Calculated properties

Mg2As2Te2Se3 (P-3m1) was studied in r2SCAN+rVV10, where its enthalpy of formation equals -0.7 eV atom⁻¹. Within r²SCAN, TiMoN2 (P63/mmc) is found to have an enthalpy of formation of -1.0 eV atom⁻¹. Within r²SCAN, MnNiCu2O4 (C2/c) is found to have an enthalpy of formation of -1.3 eV atom⁻¹. V3Nb6O11 (P-3m1) was studied in r²SCAN, where its enthalpy of formation equals -2.4 eV atom⁻¹.